Simulation summary

When the (11-20) surface of Ge2PbSn (P3m1, No. 156) (6.7-Å-thick slab) is calculated with PBE+D3(BJ) (remark: doubtful: it includes the strain energy of another functional's geometry), the surface energy is 0.62 J m-2.
We ran MACE-MPA-0 (machine-learned potential) on the (110) surface of MnP-type NiSi (Pnma) (5.6 Å film) and found that its surface energy is 1.81 J m-2.